[LAK with a full core hole on r²SCAN geometries] a-GaZnO (Ga:Zn = 1:2), O atom (neighbours Ga at 1.87 Å (which has 4 O), Ga at 1.88 Å (4 O), Ga at 1.91 Å (4 O)), defect-free, quenched sample 3, 1 eV broadening, energy scale calibrated to ZnO's measured peak (remark: such values missed their lab check; a learned potential made the glass): O K-edge absorption threshold (taken at a cross-section of 0.25 Mb) = 533.21 eV, E_centroid (O K-edge XAS, 528–548 eV) = 538.46 eV, E_peak (O K-edge XAS, peak 1 of 2) = 535.7 eV, O K-edge XAS peak position (peak 2 of 2) = 546.2 eV
[RPBE//rev-vdW-DF2] AlCl2* → AlCl* + Cl* step on the (001) face of Al/Cu-terminated η2-CuAl, indexed with b < c < a (remark: this method puts whole depositions too far uphill): reaction energy with each species adsorbed separately = -0.07 eV
[DFT (r2SCAN)] amorphous In-Ga oxide (In:Ga = 2:1), O atom (bonded to 3 In and 1 Ga; to 2 In and 1 Ga without the defect; 3.09 Å from the defect) at an O vacancy holding one H (charge +1; as H on metal; the missing O was bonded to 1 In and 2 Ga; nearest metals In at 1.6 Å, Ga at 1.9 Å, Ga at 3.2 Å, In at 3.2 Å and Ga at 3.3 Å) (remark: not checked against measurements; a learned potential made the glass; includes a lasting rearrangement of the glass; without the cell's charged background, about 0.2 eV higher per unit of positive charge; with the core hole its sign may differ): initial-state O 1s core-level binding energy shift relative to the O average in the defect-free film = 0.09 eV, ΔE_B(O 1s, initial state) with respect to the same site in the defect-free cell = 0.05 eV
[PBEsol ΔSCF on r²SCAN+rVV10 geometries] α-cristobalite SiO2(101) surface with 4.9 single silanol groups per nm², C atom (in a molecule with no bond to the surface; bonded to H, 2 C and Ir; C-C 1.43 to 1.52 Å, C-Ir 2.12 Å; one of 4 alike) of intact adsorbed (1,5-cyclooctadiene)(ethylcyclopentadienyl)iridium, coverage 0.61 per nm² (remark: its lab check passed, but had no case like this): C 1s binding energy (referenced to the vacuum level of the adsorbate-free surface, calibrated to one measured line) = 289.60 eV